MoIrP [#62] | r2SCAN | volume per atom: 13.8 Å^3/atom
WC-type molybdenum mononitride | r²SCAN+rVV10 | enthalpy of formation: -0.48 eV atom⁻¹; vs expt.: MoN (phase not stated): formation enthalpy = -70 kJ/mol, or -0.363 eV/atom